DFT results

1. CH2C(O)CHC(CH)O* + O* -> CH2C(O)CHC(C)O* + OH* on Ru (0001): rev-vdW-DF2 (remark: this method missed its lab check) activation barrier from reactants adsorbed at infinite separation 1.51 eV
2. reaction Mo(PhMe)* + O* → Mo(cyclo[C(CH2)CHCHCHCHCH])* + OH* on Mo(110): optB88-vdW//rev-vdW-DF2 (remark: the same calculation in rev-vdW-DF2 missed its lab check; the barrier may be far too high, as the path may not begin at the reactant's lowest pose) activation barrier from reactants adsorbed at infinite separation 2.01 eV